DFT results

Compound & Symmetry & Case & Method & Remark & Result \\
\hline
GeSiC & Imm2 & (010) surface, 6.8 Å film & GGA-PBEsol & - & average nearest-neighbour interatomic distance 2.003 Å; geometric slab thickness excluding atomic radii 5.386 Å; min. internuclear distance 1.860 Å \\
ordered CdSe$_{0.25}$Te$_{0.75}$ & Cm & (010)-oriented surface, 4.6 Å film & GGA-PBE & - & average nearest-neighbour interatomic distance 2.702 Å; geometric slab thickness excluding atomic radii 3.140 Å; min. internuclear distance 2.605 Å \\
PdNi & Pmmn & (001) surface, 21.6 Å film & GGA-PBE & - & average nearest-neighbour interatomic distance 2.543 Å; geometric slab thickness excluding atomic radii 20.03 Å; min. internuclear distance 2.507 Å \\
ReSTe & R3m & two-dimensional structure, 1 layer & PBE+D3(BJ) & - & average nearest-neighbour interatomic distance 2.509 Å; vertical height h between the lowest and highest atoms 3.569 Å; cell length a 3.211 Å \\
Ni$_2$AuSn & - & thin (110)-oriented layer, about 9 Å thick, with Bi for the outermost Sn & GGA-PBEsol & - & average nearest-neighbour interatomic distance 2.575 Å; vertical height h between the lowest and highest atoms 7.591 Å; minimum distance d$_{min}$ from a substitution site to any atom in the rest of the slab 2.711 Å \\
ordered In$_{0.6}$Al$_{0.4}$As$_{0.4}$Sb$_{0.6}$ & Imm2 & (100)-oriented surface, 4.4 Å film & GGA-PBE & - & average nearest-neighbour interatomic distance 2.613 Å; geometric slab thickness excluding atomic radii 3.470 Å; min. internuclear distance 2.419 Å \\
ordered W$_{0.4}$Mo$_{0.6}$ & C2/m & (100)-oriented surface, 6.5 Å film & GGA-PBE & - & average nearest-neighbour interatomic distance 2.626 Å; geometric slab thickness excluding atomic radii 4.880 Å; min. internuclear distance 2.581 Å \\
MoAl5 & P6322 & (10-10) surface, 12.7 Å film & r²SCAN & - & average nearest-neighbour interatomic distance 2.680 Å; geometric slab thickness excluding atomic radii 11.25 Å; min. internuclear distance 2.584 Å \\
HfSiC2 & R3m & (11-20) surface, 9.9 Å film & GGA-PBE & - & average nearest-neighbour interatomic distance 1.939 Å; geometric slab thickness excluding atomic radii 8.646 Å; min. internuclear distance 1.818 Å \\
Cs$_2$CdF$_4$ & I4/mmm & (001)-oriented surface, 22.3 Å film & GGA-PBE & - & average nearest-neighbour interatomic distance 2.487 Å; geometric slab thickness excluding atomic radii 19.34 Å; min. internuclear distance 2.214 Å \\
AgAlSSe & Cc & (010) surface, 12.5 Å film & GGA-PBE & - & average nearest-neighbour interatomic distance 2.374 Å; geometric slab thickness excluding atomic radii 11.57 Å; min. internuclear distance 2.253 Å \\
PtNiGe2 & P21/m & (010) surface, 3.6 Å film & GGA-PBE & - & average nearest-neighbour interatomic distance 2.450 Å; geometric slab thickness excluding atomic radii 2.757 Å; min. internuclear distance 2.421 Å \\
anti-CdI2-type dititanium oxide & P-3m1 & (10-10)-oriented surface, 15.3 Å film & GGA-PBEsol & - & average nearest-neighbour interatomic distance 2.072 Å; geometric slab thickness excluding atomic radii 14.07 Å; min. internuclear distance 1.979 Å \\
PdMg$_3$ & Pm-3m & (111)-oriented surface, 4.8 Å film & GGA-PBEsol & - & average nearest-neighbour interatomic distance 2.717 Å; geometric slab thickness excluding atomic radii 2.624 Å; min. internuclear distance 2.717 Å \\
alpha-sodium ferrite & R-3m & (11-20)-oriented surface, 9.2 Å film & GGA-PBE & not the ground state & average nearest-neighbour interatomic distance 2.000 Å; geometric slab thickness excluding atomic radii 8.375 Å; min. internuclear distance 1.804 Å \\
SrCdSbF & P4/nmm & (100)-oriented surface, 6.6 Å film & GGA-PBEsol & - & average nearest-neighbour interatomic distance 2.589 Å; geometric slab thickness excluding atomic radii 5.110 Å; min. internuclear distance 2.337 Å \\
Heusler MnNi2Sb & Fm-3m & (110) surface, 6.3 Å film & GGA-PBEsol & - & average nearest-neighbour interatomic distance 2.520 Å; geometric slab thickness excluding atomic radii 4.605 Å; min. internuclear distance 2.475 Å \\
TiRhCl$_6$ & C2 & two-dimensional structure, 2 layers & PBE+D3(BJ) & - & average nearest-neighbour interatomic distance 2.338 Å; vertical height h between the lowest and highest atoms 8.909 Å; mean interlayer distance 5.878 Å \\
FeB-type HfSi & Pnma & (100) surface, 6.8 Å film & LDA & - & average nearest-neighbour interatomic distance 2.505 Å; geometric slab thickness excluding atomic radii 5.167 Å; min. internuclear distance 2.399 Å \\
β-BaZn$_2$As$_2$ & - & (101)-oriented surface, 11.7 Å film & GGA-PBEsol & - & average nearest-neighbour interatomic distance 2.659 Å; geometric slab thickness excluding atomic radii 10.66 Å; min. internuclear distance 2.407 Å \\
bromargyrite (silver bromide) & - & (001)-oriented surface, 14.6 Å film & GGA-PBE & - & average nearest-neighbour interatomic distance 2.884 Å; geometric slab thickness excluding atomic radii 11.84 Å; min. internuclear distance 2.832 Å \\
ordered Zr$_{0.5}$Ti$_{0.5}$N & R-3m & (10-10)-oriented surface, 4.5 Å film & LDA & - & average nearest-neighbour interatomic distance 1.981 Å; geometric slab thickness excluding atomic radii 3.371 Å; min. internuclear distance 1.881 Å \\
GaAl$_2$Sb$_3$ & Imm2 & (100)-oriented surface, 8.7 Å film & GGA-PBEsol & - & average nearest-neighbour interatomic distance 2.652 Å; geometric slab thickness excluding atomic radii 7.149 Å; min. internuclear distance 2.630 Å \\
BiSbSe$_2$Te & R3m & two-dimensional structure, 1 layer & r2SCAN+D3(BJ) & - & average nearest-neighbour interatomic distance 2.896 Å; vertical height h between the lowest and highest atoms 7.217 Å; cell length a 4.155 Å \\